PW91 gives PbHgS₂ (space group P3m1) a calculated direct band gap of 0.895 eV.
HSE06@PBE gives InNbO2S2 (space group P21) (+1.6% biaxial strain in the (001) plane, other dimensions held) a calculated direct band gap of 2.921 eV.
HSE06@PBE gives GeSi₅N₈ (space group I-4) (+1.6% (001) biaxial strain) a calculated direct band gap of 5.263 eV.
LAK predicts that Li₂PtC₂ (space group P-3m1) (uniaxial strain ∥ [11-20]: +1%) has a calculated direct band gap of 0.430 eV.